Calculated properties

| formula | case | theory | remark | trap energy ET − EV for the +5/+4 transition, with respect to the a-InGaZnO4 valence band [eV] |
|---|---|---|---|---|
| C on O's site with added H near the interface of amorphous SiO2 on amorphous InGaZnO4 | 2.2 Å into the amorphous InGaZnO4 from interface 2 | HSE06 | one site in one model; one charge is only metastable; the passivant doesn't stay bonded at the defect; includes a wider rearrangement of the stack; an unsure charge correction; this method missed its lab check | 4.19 |